First-principles data

diffusion of the substitutional Cl–Al-vacancy pair along the Σ3 (112)[1-10] STGB of CsCl-type RhAl was studied in r²SCAN (remark: not checked against measurements), where its segregation energy from the same defect in bulk RhAl (negative if bound) equals -1.28 eV.